Calculated properties

According to HSE06-D3(BJ)//r2SCAN+rVV10 with a ωB97M-V cluster correction, the reaction O-H* + SiH2(NEt2)2 → O-SiH(NEt2)2* + H2 (first ligand exchange) on OH-terminated amorphous SiO2 (4.1 OH nm⁻²) (1.45 nm² cell) (remark: not checked against measurements; one patch of a glass that a learned potential made) has a binding energy of the reactant to the surface (negative if bound) of -1.29 eV, an E(separated products) − E(separated reactants) of -2.07 eV, a pre-desorption reaction energy E_rxn (vs. separated reactants) of -2.14 eV and a gaseous product desorption energy of 0.07 eV.

At the HSE06-D3(BJ)//r2SCAN+rVV10 level, the reaction SiHCl3(g) → SiHCl2* + Cl* (dissociative adsorption) at the two atoms of one dimer (bare Si and bare Si) on otherwise Br-covered Si(001) with a (2×1) reconstruction (2.36 nm² cell) (remark: not checked against measurements) shows an E_ads of the unreacted molecule (negative = bound) of -0.78 eV and a reaction energy ΔE, separated reactants → product of -2.20 eV.